With PBEsol, we obtain for Si: the Si(001) surface with 1 C, 1 O and 1 H added, structure 1b3edc an E − E_initial of -0.31 eV.